First-principles data

According to HSE06 on r2SCAN geometries, an In atom (neighbours O at 2.05, 2.14, 2.15, 2.15 and 2.31 Å; nearest metal Zn at 2.97 Å; 2.11 Å from the defect) with the most spin in its sphere at an O vacancy holding one H (charge 0; as H on metal; the missing O was bonded to 3 In; nearest metals In at 2.1 Å, In at 2.1 Å, In at 2.2 Å, Zn at 2.9 Å and Ga at 3.5 Å) in InGaZnO4 (amorphous, quench rate = 3 K/ps) (remark: a learned potential made the glass; it may ionize in a larger cell; this form is never the stable one in HSE06) has a s contribution to the local spin moment in the PAW sphere of 0.044 electrons, a p-electron spin moment of the atom within its PAW sphere of 0.036 electrons and a local d spin magnetization in the PAW sphere of 0.012 electrons.